Computed values

r²SCAN+rVV10 run on Sc2HBr3 (space group C2/m, monoclinic) finished: zz component of the H electric-field-gradient tensor in its principal axis system = -0.02 ×10²¹ V/m²
r²SCAN+rVV10 shifted to the HSE06 gap run on AlNSeBr3 (space group P2_1/c, monoclinic) finished: refractive index at 589 nm for light polarized along b = 1.94, real part of the refractive index at 589 nm with the electric field 28° off the a axis = 2.15, RI at 589 nm (54° from the c axis) = 2.50
r²SCAN run on InScLa14 (space group P4/mmm, tetragonal) finished: lanthanum 5d occupation number per atom = 2.3, La 5d-band center vs. EF (occupied states) = -0.91 eV, lanthanum 4f occupation number per atom = 0.1, La 4f-band center vs. EF (occupied states) = -0.58 eV, scandium 3d occupation number per atom = 1.5, Sc 3d-band center vs. EF (occupied states) = -0.67 eV
r²SCAN run on LiRh2Zn3 (space group Cmmm) finished: mean Bader basin volume V_Bader of Li = 3.2 Å3, mean Bader basin volume V_Bader of Rh = 18.1 Å3, mean Bader basin volume V_Bader of Zn = 13.6 Å3
r²SCAN run on Hf2CuAl (space group Amm2) finished: electronic DOS at the Fermi energy = 0.86 per eV per atom
r²SCAN+rVV10 shifted to the HSE06 gap run on Sr4GeP4 (space group P4_2/nmc, tetragonal) finished: n(0) = 2.80, electronic contribution to the dielectric constant = 7.87, 589 nm refractive index = 3.35, Δn(λ → ∞) = 0.047, birefringence (λ = 589 nm) = 0.198, direct optical absorption onset E_onset at 1 μm⁻¹ = 1.57 eV
r²SCAN run on Fe4NbZr5 (space group P4/mmm, tetragonal) finished: V/N = 17.1 A^3/atom
r²SCAN+rVV10 shifted to the HSE06 gap run on C17H11BrN2 (space group P-1, triclinic) finished: theoretical onset–gap separation (E_onset − E_gap) = 0.09 eV, direct optical absorption onset E_onset at 10 μm⁻¹ = 2.47 eV, α at 589 nm (direct transitions only) = 0.00 per μm, limiting efficiency of a 0.5-micrometre-thick solar cell based on the direct absorption spectrum = 13.1 %
r²SCAN run on Al3AuHf4 (space group Pmm2, orthorhombic) finished: real permittivity ε′ at 633 nm = 2.6, imaginary part of the dielectric function at 633 nm = 16
r²SCAN run on GaVRu2 (space group P4/mmm, tetragonal) finished: gallium 4p occupation number per atom = 2.2, Ga 4p-band center vs. EF (occupied states) = -4.35 eV
r²SCAN run on Cr6CaGe6 (space group Amm2, orthorhombic) finished: V/N = 16.0 A^3/atom
r²SCAN run on lead bromapatite (Pb5P3O12Br) finished: mean Bader charge on lead atoms = 1.50 e, mean Bader charge on phosphorus atoms = 3.84 e, mean Bader charge on oxygen atoms = -1.53 e, mean Bader charge on bromine atoms = -0.65 e
r²SCAN+rVV10 run on ZnBrF (space group P2_1/c, monoclinic) finished: energy above hull (E_hull) = 98 meV per atom, crystal binding energy relative to isolated atoms = 3.07 eV per atom, ρ_calc = 3.86 g/cc
r²SCAN run on Sc4SbN2S (space group P-6m2, hexagonal) finished: imaginary part of the dielectric constant due to interband transitions at 3 eV = 7.2, imaginary part of the dielectric constant due to interband transitions at 5 eV = 7.5
r²SCAN run on Gd3AlVS7 (space group P63), 155Gd Mössbauer spectrum finished: Gd Mössbauer isomer shift with respect to a source in SmPd3 = 0.59 mm/s, quadrupolar coupling constant at the Gd nucleus = -5.31 mm/s, zz component of the Gd electric-field-gradient tensor in its principal axis system = -12.1 ×10²¹ V/m²
r²SCAN run on C10H16O10Zn (space group P-1, triclinic) finished: r2SCAN gap without SOC = 3.38 eV
r²SCAN run on ZnIn14Ga (space group Cmmm) finished: zinc 3d occupation number per atom = 10, Zn 3d-band center vs. EF (occupied states) = -7.44 eV, indium 5s occupation number per atom = 1.3, In 5s-band center vs. EF (occupied states) = -4.55 eV, indium 5p occupation number per atom = 1.8, In 5p-band center vs. EF (occupied states) = -3.70 eV
r²SCAN run on ordered RhSn0.5Si0.5 (space group Pmmn, orthorhombic) finished: volume-normalised absorption cross-section of a small spherical particle in water over 400–700 nm = 16 μm²/μm³, volume-normalised absorption cross-section of a small spherical particle in water over 700–1350 nm = 6.1 μm²/μm³
HSE run on VBe2KF8 (space group R-3, rhombohedral) finished: max. abs. magnetic moment per V atom (within atomic spheres) = 1.56 μB
r²SCAN+U run on K2PbNiF6 (space group Pmmn) finished: mean Bader charge on potassium atoms = 0.90 e, mean Bader charge on lead atoms = 1.59 e, mean Bader charge on nickel atoms = 1.48 e, mean Bader charge on fluorine atoms = -0.81 e
r²SCAN+U shifted to the HSE06 gap run on Sn4Co2BaO11 (space group C2/c, monoclinic) finished: n(0) = 1.97, electronic contribution to the dielectric constant = 3.90, 589 nm refractive index = 2.02, Δn(λ → ∞) = 0.055, birefringence (λ = 589 nm) = 0.059, direct optical absorption onset E_onset at 1 μm⁻¹ = 3.71 eV
r²SCAN+rVV10 run on Cd2SnGeAs4 (space group I-4), 119Sn Mössbauer spectrum finished: Sn isomer shift relative to CaSnO3 or SnO2 = 1.81 mm/s, electric quadrupole splitting at the tin nucleus = 0.02 mm/s, zz component of the Sn electric-field-gradient tensor in its principal axis system = -0.23 ×10²¹ V/m², EFG asymmetry parameter η at the Sn site = 0.00
r²SCAN run on AlSr2NaP3 (space group C2/m, monoclinic) finished: shear modulus G = 32.9 GPa, Young's modulus (Y) = 80.8 GPa, negative ratio of transverse to axial strain = 0.23, ρ_calc = 3.14 g/cc, modulus of hydrostatic compression = 49.3 GPa, elastic anisotropy index Aᵁ = 0.09
r²SCAN run on Nb2Ta8Hf (space group C2/m, monoclinic) finished: volume-normalised absorption cross-section of a small spherical particle in water over 400–700 nm = 19 μm²/μm³, volume-normalised absorption cross-section of a small spherical particle in water over 700–1350 nm = 3.4 μm²/μm³